{"formula": "Y5SnTe5", "sg": "C2/m", "case": "interstitial Ca", "xc": "r2SCAN+rVV10", "binding energy (BE) of one additional Ca atom [eV]": 1.82, "intercalation voltage for one added Ca atom [V]": 0.91, "effective volume of one added calcium atom [Å3]": 6.4, "ΔM_tot of the cell on adding one Ca atom [μ_B]": 0.00}